Calculated properties

LaPaTe4 (space group P21/m) / r²SCAN+rVV10 / La 5d electron count per atom (filled states): 2.0 / La 4f electron count per atom (filled states): 0.2 / lanthanum 4f band centre (filled states only, Fermi level at zero): -2.13 eV / Pa 6d electron count per atom (filled states): 2.6 / Pa 5f electron count per atom (filled states): 1.9 / protactinium 5f band centre (filled states only, Fermi level at zero): -1.06 eV
Sc6MnCu5 (space group Immm) / r²SCAN / Sc 3d electron count per atom (filled states): 2.0 / scandium 3d band centre (filled states only, Fermi level at zero): -1.84 eV / Mn 3d electron count per atom (filled states): 5.5 / manganese 3d band centre (filled states only, Fermi level at zero): -3.53 eV / Cu 3d electron count per atom (filled states): 9.7 / copper 3d band centre (filled states only, Fermi level at zero): -3.35 eV
Na4Al3Ta(PO4)6 (space group P1) / r²SCAN / O 2p electron count per atom (filled states): 5.1 / DOS-weighted average of E − E_VBM over occupied O 2p states: -3.08 eV
MoPt6Zn (space group P4/mmm) / r²SCAN / Mo 4d electron count per atom (filled states): 5.1 / molybdenum 4d band centre (filled states only, Fermi level at zero): -3.68 eV / Pt 5d electron count per atom (filled states): 9.0 / platinum 5d band centre (filled states only, Fermi level at zero): -3.80 eV / Zn 3d electron count per atom (filled states): 10 / zinc 3d band centre (filled states only, Fermi level at zero): -7.39 eV
K2Sb2(SO4)F6 (space group P21/c) / r²SCAN / S 3p electron count per atom (filled states): 1.2 / DOS-weighted average of E − E_VBM over occupied S 3p states: -6.17 eV / O 2p electron count per atom (filled states): 4.9 / DOS-weighted average of E − E_VBM over occupied O 2p states: -2.98 eV / F 2p electron count per atom (filled states): 5.6 / DOS-weighted average of E − E_VBM over occupied F 2p states: -3.54 eV
YNbRh2Bi2 (space group Pmn21) / r²SCAN / Y 4d electron count per atom (filled states): 2.1 / DOS-weighted average of E − E_VBM over occupied Y 4d states: -2.23 eV / Nb 4d electron count per atom (filled states): 4.0 / DOS-weighted average of E − E_VBM over occupied Nb 4d states: -2.37 eV / Rh 4d electron count per atom (filled states): 8.4 / DOS-weighted average of E − E_VBM over occupied Rh 4d states: -2.71 eV
TlMnInI4 (space group P21/m) / r²SCAN+U+rVV10 / Tl 6s electron count per atom (filled states): 2.0 / DOS-weighted average of E − E_VBM over occupied Tl 6s states: -4.33 eV / Tl 6p electron count per atom (filled states): 1.0 / Mn 3d electron count per atom (filled states): 5.3 / DOS-weighted average of E − E_VBM over occupied Mn 3d states: -3.96 eV / In 5s electron count per atom (filled states): 2.0
HfZrZn2 (space group P4/mmm) / r²SCAN / Hf 5d electron count per atom (filled states): 3.5 / hafnium 5d band centre (filled states only, Fermi level at zero): -1.89 eV / Zr 4d electron count per atom (filled states): 3.5 / zirconium 4d band centre (filled states only, Fermi level at zero): -1.76 eV / Zn 3d electron count per atom (filled states): 9.9 / zinc 3d band centre (filled states only, Fermi level at zero): -7.35 eV
Sc2PdZn16 (space group R3m) / r²SCAN / Sc 3d electron count per atom (filled states): 2.3 / scandium 3d band centre (filled states only, Fermi level at zero): -1.54 eV / Pd 4d electron count per atom (filled states): 9.6 / palladium 4d band centre (filled states only, Fermi level at zero): -3.23 eV / Zn 3d electron count per atom (filled states): 10 / zinc 3d band centre (filled states only, Fermi level at zero): -7.78 eV
CuPdO2 (space group Pmna) / r²SCAN+U / Cu 3d electron count per atom (filled states): 9.2 / DOS-weighted average of E − E_VBM over occupied Cu 3d states: -4.00 eV / Pd 4d electron count per atom (filled states): 8.6 / DOS-weighted average of E − E_VBM over occupied Pd 4d states: -2.05 eV / O 2p electron count per atom (filled states): 5.0 / DOS-weighted average of E − E_VBM over occupied O 2p states: -4.23 eV
Gd2MgGe2 (space group P4/mbm) / r²SCAN / Ge 4p electron count per atom (filled states): 3.2 / germanium 4p band centre (filled states only, Fermi level at zero): -2.51 eV
CaBiNiO(PO4)2 (space group Pnma) / r²SCAN+U / P 3p electron count per atom (filled states): 1.0 / phosphorus 3p band centre (filled states only, Fermi level at zero): -5.84 eV / O 2p electron count per atom (filled states): 5.1 / oxygen 2p band centre (filled states only, Fermi level at zero): -3.56 eV
Mg4RhSn2 (space group Cmmm) / r²SCAN / Rh 4d electron count per atom (filled states): 8.7 / rhodium 4d band centre (filled states only, Fermi level at zero): -2.44 eV / Sn 5s electron count per atom (filled states): 1.7 / tin 5s band centre (filled states only, Fermi level at zero): -7.85 eV / Sn 5p electron count per atom (filled states): 3.8 / tin 5p band centre (filled states only, Fermi level at zero): -2.97 eV
RbMnIBr2 (space group P21/m) / r²SCAN+U+rVV10 / Br 4p electron count per atom (filled states): 5.6 / DOS-weighted average of E − E_VBM over occupied Br 4p states: -1.72 eV
La2CoIr (space group Amm2) / r²SCAN / Ir 5d electron count per atom (filled states): 8.1 / iridium 5d band centre (filled states only, Fermi level at zero): -2.49 eV
La4SiTeS2 (space group P2/m) / r²SCAN+rVV10 / La 5d electron count per atom (filled states): 2.1 / La 4f electron count per atom (filled states): 0.2 / lanthanum 4f band centre (filled states only, Fermi level at zero): -2.16 eV / Si 3p electron count per atom (filled states): 3.0 / silicon 3p band centre (filled states only, Fermi level at zero): -1.36 eV / Te 5s electron count per atom (filled states): 1.5